Computed values

| Compound | System | Functional | Remark | Solute binding energy at the most stable site relative to a substitutional site in bulk Si, negative if bound [eV] |
|---|---|---|---|---|
| B substituting for Si at the Σ3 (112)[1-10] symmetric tilt grain boundary in diamond-cubic Si | charge state 0, one solute atom per 1.45 nm² | DD-PBE0 | not checked against measurements; its zero is rough, as the thin grains aren't like the bulk; a carrier is delocalized, so it depends on the cell's size; its electronic state is unsure | -0.21 |